Formula, Space group, Method, Calculated energy band gap [eV]
antiperovskite Ca3NBi, -, HSE06@PBE, 1.3
OsAl2, No. 139, HSE06@PBE, 1.0